DFT (r2SCAN) predicts that CoMnN2 in I-42d has a compression modulus of 170 GPa.
r2SCAN+D4 predicts that Hf2GeTe2 in R-3m has a compression modulus of 40 GPa.
DFT (r2SCAN) predicts that Sr3PtHf2O9 in P21/c has a compression modulus of 175 GPa.
r2SCAN+D4 predicts that LiGeSeS in P1, triclinic has a compression modulus of 25 GPa.
DFT (r2SCAN) predicts that Be2GaPN4 in Pnma has a compression modulus of 223 GPa.
r2SCAN+rVV10 predicts that ThTl2Te3 in Fddd, orthorhombic has a compression modulus of 31 GPa.
DFT (r2SCAN) predicts that AlCuF6 in R-3, rhombohedral has a compression modulus of 57 GPa.
r2SCAN+rVV10 predicts that In4AgCs in P4/nmm, tetragonal has a compression modulus of 24 GPa.
DFT (r2SCAN) predicts that ZnH2O in P3m1, trigonal has a compression modulus of 40 GPa.
r2SCAN+rVV10 gives Li2NaSF in P6_3/mmc, hexagonal a compression modulus of 43 GPa.
DFT (r2SCAN) predicts that TaCo2Si in Fm-3m, cubic has a compression modulus of 237 GPa.
DFT (r2SCAN) gives CoSr3N3 in P6_3/m, hexagonal a compression modulus of 62 GPa.